Compound & Method & Remark & Result \\
\hline
a-ZrO2 with a Fe3Ir overlayer & r2SCAN meta-GGA & a learned potential made the glass; this method failed a lab check: effective work function on HfO₂ & effective work function 4.453 eV \\
a-HfO2 with a Sr3Ca overlayer & r2SCAN meta-GGA & a learned potential made the glass; this method failed a lab check: effective work function on HfO₂ & effective work function 3.234 eV \\
a-ZrO2 with a largely disordered LuNi overlayer, with 2 interfacial O atoms per nm² & r2SCAN meta-GGA & a learned potential made the glass; this method failed its lab check & effective work function 3.463 eV \\
Ti3Pd on amorphous ZrO2 & r2SCAN meta-GGA & a learned potential made the glass; this method failed a lab check: effective work function on HfO₂ & effective work function 3.782 eV \\
largely disordered Hf3Pt on amorphous ZrO2 with 4.5 O/nm² between them & r2SCAN meta-GGA & a learned potential made the glass; this method failed its lab check & effective work function 3.760 eV \\
a-Al2O3 with a crystalline V3NbC4 overlayer, with 2 interfacial O atoms per nm² & r2SCAN meta-GGA & a learned potential made the glass; this method failed its lab check & effective work function 5.182 eV \\
crystalline W3VN4 on amorphous ZrO2 with 2 O/nm² between them & r2SCAN meta-GGA & a learned potential made the glass; this method failed its lab check & effective work function 4.106 eV \\
a-SiO2 with a Cr3Y overlayer & r2SCAN meta-GGA & a learned potential made the glass & effective work function 3.295 eV; work function of the parted electrode 2.859 eV; unrelaxed work of separation 2.956 J/m² \\
a-ZrO2 with a Tc3Mo overlayer & r2SCAN meta-GGA & a learned potential made the glass; this method failed a lab check: effective work function on HfO₂ & effective work function 4.148 eV \\
largely disordered Ta3Ca on amorphous ZrO2 with 2 O/nm² between them & r2SCAN meta-GGA & a learned potential made the glass; this method failed its lab check & effective work function 3.606 eV \\
a-HfSiO4 with a crystalline TaZr overlayer, with 7 interfacial O atoms per nm² & r2SCAN meta-GGA & a learned potential made the glass; this method failed its lab check & effective work function 4.017 eV \\
a-SiO2 with a NbY overlayer & r2SCAN meta-GGA & a learned potential made the glass & effective work function 3.122 eV; work function of the parted electrode 2.888 eV; unrelaxed work of separation 2.930 J/m² \\
a-SiO2 with a Cu3Ru overlayer & r2SCAN meta-GGA & a learned potential made the glass & effective work function 4.113 eV; work function of the parted electrode 4.298 eV; unrelaxed work of separation 0.622 J/m² \\
MoRh on amorphous HfO2 & r2SCAN meta-GGA & a learned potential made the glass; this method failed a lab check: effective work function on HfO₂ & effective work function 4.195 eV \\
a-ZrO2 with a NbV overlayer & r2SCAN meta-GGA & a learned potential made the glass; this method failed a lab check: effective work function on HfO₂ & effective work function 3.867 eV \\
a-Al2O3 with a Nb3Ni overlayer & r2SCAN meta-GGA & a learned potential made the glass; this method failed a lab check: effective work function on HfO₂ & effective work function 3.884 eV \\